Computed values

Mg5Te4Se (P3m1) / r²SCAN+rVV10 and r²SCAN / elastic constant (C11) 59.2 GPa / elastic constant (C12) 33.1 GPa / elastic constant (C13) 28.1 GPa / elastic constant (C33) 64.5 GPa / elastic constant (C44) 11.5 GPa / elastic constant (C14) -0.3 GPa
monoclinic ordered CuTe0.5S1.5 (Cc) / r²SCAN / elastic constant (C11) 103 GPa / elastic constant (C12) 42.3 GPa / elastic constant (C13) 26.7 GPa / elastic constant (C22) 103 GPa / elastic constant (C23) 33.1 GPa / elastic constant (C33) 90.8 GPa